Calculated properties

LiLaS2 (space group No. 166) by PBEsol => elastic constant C13 26.58 GPa, elastic constant C33 54.12 GPa, elastic constant C44 18.81 GPa, ν (Hill average) 0.286, speed of sound (longitudinal, polycrystalline) 4.362 km s⁻¹, shear sound speed (polycrystalline) 2.388 km s⁻¹
Na4SeO5 (space group No. 79) by LDA => average electron effective mass 0.49 m0